Ni at the Σ11 (113)[1-10] symmetric tilt grain boundary in bcc Mo, substituting on the most open Mo site, one solute atom per 0.99 nm² | r2SCAN (remark: this method missed its lab check) | dopant or impurity segregation energy, bulk Mo substitutional site as zero (negative if trapped) -0.11 eV